First-principles data

zincblende BN, Ni_B center, charge +1, spin 1, about Cs symmetry, nucleus: B with 4 N at 1.55 to 1.57 Å, 2.58 Å from the atom with the most spin by PBEsol on HSE06 geometries → isotropic hyperfine parameter a for ¹¹B -2.96 MHz, b(¹¹B) (A∥ = a + 2b) 1.03 MHz, e²qQ/h for ¹¹B -0.28 MHz, net spin within the atom's Voronoi cell 0.001 electrons